chlorinated monoclinic HfO2(-111), with 2.3 terminal Cl and 6.9 bridging Cl per nm², recoil ejection of Cl from the surface, kick 25° from the outward normal at a random open azimuth to the Cl atom, which has 1 Cl-Hf bond to the surface and is outermost, 1.31 nm² cell at 0 K; r²SCAN; length of its Cl-Hf bond to the surface (before the kick) 2.42 Å; Bader charge of the kicked Cl (before the kick) -0.66 e; mean Bader charge of the Hf bonded to it (before the kick) 2.57 e